{"compound": "Si(111), with one H on each top Si atom", "system": "etch step (*Si)GeHCl2 + HF(g) + H2O(g) → *SiH + GeHCl2F(g) + H2O(g) (HF breaking the last Ge-Si back bond, with H2O as the proton's relay), 1.15 nm² cell", "method": "r2SCAN+rVV10", "remark": "its k-points omit Γ, so the gap may be too wide", "lowest unoccupied orbital energy ε_LUMO of the slab relative to E_vac (post-step, any volatile product removed) [eV]": -3.62}
{"compound": "gas-phase DI channel e⁻ + PO₂F → 2e⁻ + PO₂⁺ + F", "method": "CCSD(T)//ωB97X-D3(BJ)", "remark": "not checked against measurements", "reaction threshold energy from thermochemistry at 0 K [eV]": 15.84}